Simulation summary

[optB88-vdW//rev-vdW-DF2] reaction Ru(dmpd)2* + H* → Ru(dmpd)* + Hdmpd* on Ru(0001), Hdmpd: 2,4-dimethyl-1,3-pentadiene, dmpd: 2,4-dimethylpentadienyl (remark: the same calculation in rev-vdW-DF2 missed its lab check; the path may rise further; the barrier may be far too high, as the path may not begin at the reactant's lowest pose; only an estimate, as no saddle converged): ΔE‡ from the separately adsorbed reactants = 0.61 eV